## otherwise bare amorphous InGaZnO4 slab carrying 12.0 adsorbed HF per nm², 1.16 nm² cell
r²SCAN+rVV10 results
remark: a rebuilt layer, which a real surface needn't reach; one patch of a glass that a learned potential made
number of cleaved back bonds in the supercell: 11

## dissociation of adsorbed SiF2I into SiF2* and I* on Si-terminated t-WSi2(112) (tetragonal)
optB88-vdW//rev-vdW-DF2 results
remark: the same calculation in rev-vdW-DF2 missed its lab check; the saddle has no imaginary mode on a rigid slab; the surface itself rearranges
activation barrier relative to the adsorbed reactant: 0.15 eV